With LAK on r2SCAN geometries, we obtain for a Ga atom (bonded to 4 O; 2.84 Å from the defect) at interstitial H (charge +1; as a hydroxyl; nearest metals In at 2.6 Å, In at 2.6 Å, In at 2.7 Å, Ga at 2.8 Å and Ga at 2.8 Å) in amorphous InGaZnO4 of low density (5.53 g/cm³) (remark: such values missed their lab check; a learned potential made the glass; includes a lasting rearrangement of the glass) a ⁷¹Ga NMR quadrupolar coupling parameter C_Q of -9.9 MHz.